Computed values

formula & space group & experiment & theory & computed band gap [eV] \\
\hline
Ru3Ge & P21/m, #11 & - & r2SCAN & 0.00 \\
SnGaAg3O5 & P2/c, #13 & - & r2SCAN+rVV10 & 0.64 \\
BePN2 & C2/m, #12 & - & HSE06 & 4.27 \\
ordered ZnTe0.5Se0.5 & Pna21, #33 & ZnTe0.5Se0.5 (alloy, F-43m): band gap = 2.3 eV & G0W0 with spin-orbit coupling & 2.45 \\
Sn2Al3F17 & Cm, #8 & - & HSE06 & 5.99 \\
Al4Y2Ba6O15 & C2, #5 & - & HSE06 & 5.54 \\
Zn2Ge5N4H8S10 & I-4, #82 & - & HSE06 & 3.99 \\
MnFe11B24 & Pm & - & r2SCAN & 0.00 \\
VGa3O7 & C2, #5 & - & DD-r2SCANH with spin-orbit coupling & 5.44 \\
LuNaGe & Pnma, #62 & - & HSE06 & 1.19 \\
FeTlO2 & P21, #4 & - & HSE06 & 3.44 \\
Mo2NiO6 & Pbcn, #60 & - & HSE06 & 1.33 \\
BaGa2TiO6 & R3 & - & r2SCAN & 3.59 \\
GaThSi & Imma, #74 & - & HSE06 & 0.00 \\
V4Si & P42/m, #84 & - & r2SCAN & 0.00 \\
Lu4O5 & P-1 & - & r2SCAN & 0.10 \\